Calculated properties

## strontium zirconium nitride (SrZrN2) in R-3m, rhombohedral, (10-11) surface, terminated by a half-occupied layer of Sr over N, from the bulk band edges
HSE06 results
electron affinity: 1.4 eV

## RbAgSe4 in P212121, Sb on Se's site, site 4a at 0.14 0.36 0.82
r2SCAN+rVV10 with HSE06 band edges results
free-to-bound emission linewidth at room temperature (hole capture in charge state -1): 0.27 eV